Simulation summary

Mn at the Σ13 (510)[001] symmetric tilt grain boundary in bcc Mo, one solute atom per 0.76 nm²
functional: r2SCAN
remark: not checked against measurements
E_seg^FS (substitutional site in bulk Mo → as-cleaved surface site, negative = bound): -1.20 eV